Calculated properties

crystal & space group & case & theory & result \\
\hline
Mn3NiMgO8 & #166 & evaluated at temperature T = 600 K & r2SCAN+U & median speed (heat carriers along the best direction) 3.7 km/s; median lifetime (heat carriers along the best direction) 4.4 ps \\
Cu2Na2Si4O11 & #2 & evaluated at temperature T = 300 K & r²SCAN & median speed (heat carriers along the best direction) 2.7 km/s; median lifetime (heat carriers along the best direction) 3.3 ps \\
strontium metaniobate (SrNb2O6) & #12 & evaluated at temperature T = 600 K & r²SCAN & median speed (heat carriers along the best direction) 2.5 km/s; median lifetime (heat carriers along the best direction) 2.0 ps \\
SrV2O6 & Pnma & at 300 K & r²SCAN & median speed (heat carriers along the best direction) 2.3 km/s; median lifetime (heat carriers along the best direction) 3.1 ps \\
AgYSrSe2S & #63 & evaluated at temperature T = 300 K & r²SCAN & median speed (heat carriers along the worst direction) 1.6 km/s; median lifetime (heat carriers along the worst direction) 17 ps \\
MnSbSe4 & #12 & evaluated at temperature T = 600 K & r2SCAN+rVV10 & median speed (heat carriers along the worst direction) 1.2 km/s; median lifetime (heat carriers along the worst direction) 32 ps \\
InCrSe3 & Pnma & at 300 K & r2SCAN+rVV10 & median speed (heat carriers along the worst direction) 1.3 km/s; median lifetime (heat carriers along the worst direction) 79 ps \\
Mg3MnO2(BO3)2 & C2/m & at 300 K & r2SCAN+U & median speed (heat carriers along the worst direction) 3.3 km/s; median lifetime (heat carriers along the worst direction) 12 ps \\
CdMg4S5 & #119 & evaluated at temperature T = 300 K & r²SCAN & median speed (heat carriers along the worst direction) 2.7 km/s; median lifetime (heat carriers along the worst direction) 130 ps \\
lead(II) oxide (PbO) & #31 & evaluated at temperature T = 300 K & r2SCAN+rVV10 & median speed (heat carriers along the best direction) 1.9 km/s; median lifetime (heat carriers along the best direction) 6.7 ps \\
RuPtSrO6 & #149 & evaluated at temperature T = 300 K & r²SCAN & median speed (heat carriers along the worst direction) 1.5 km/s; median lifetime (heat carriers along the worst direction) 13 ps \\
InTeBr & P21/c & at 300 K & r2SCAN+rVV10 & median speed (heat carriers along the worst direction) 0.65 km/s; median lifetime (heat carriers along the worst direction) 9.7 ps \\